Calculated properties

According to binary-encounter-Bethe (BEB) theory on Hartree-Fock orbitals with an ωB97M-V threshold, gaseous InMeBr2 (name: dibromo(methyl)indium) (remark: not checked against measurements) has a total ionisation cross section σ_ion for 12 eV electrons of 0.569 Å², a total ionisation cross section σ_ion for 15 eV electrons of 2.78 Å², a total ionisation cross section σ_ion for 20 eV electrons of 6.39 Å², a total ionisation cross section σ_ion for 30 eV electrons of 10.7 Å², a total ionisation cross section σ_ion for 50 eV electrons of 13.9 Å² and a total ionisation cross section σ_ion for 70 eV electrons of 14.4 Å².

At the r2SCAN ΔSCF on r2SCAN+rVV10 geometries level, an In atom (bonded to H and 3 Cl) of intact adsorbed InCl3 on H-covered Si(100)-p(2×1) with all dimers doubly occupied (one H per dimer Si) (adsorbed at a surface density of 0.85 × 10¹⁴ per cm²) (remark: not checked against measurements; at best metastable, as a reacted form is lower) shows an initial-state contribution to the indium 3d5/2 chemical shift from indium with 3 bonded chlorine neighbours in InCl3 vapour of -0.92 eV.

According to r2SCAN+rVV10, the reaction BuPO3H2 → C4H10O3P* + H* (by C-H scission; BuPO3H2 = butylphosphonic acid) on Cu(111) (clean surface) (surface cell area 1.48 nm²) (remark: not checked against measurements) has a ΔE_rxn (separated reactants → adsorbed products, surface annealed) of -0.74 eV.

According to ωB97M-V//ωB97X-D3(BJ), gaseous SiH3(NCO) (name: (isocyanato)silane) has a N 2p contribution to the orbital from which the electron is removed in vertical ionisation of 47 %, an O 2p contribution to the orbital from which the electron is removed in vertical ionisation of 29 %, a H 1s contribution to the orbital from which the electron is removed in vertical ionisation of 18 % and an RMS radius of the orbital vacated by vertical ionization of 1.9 Å.